{"formula": "Y3CoTe", "sg": "P21/m, no. 11", "xc": "r²SCAN", "average nearest-neighbor distance around Co (CN = 2) [angstrom]": 2.350}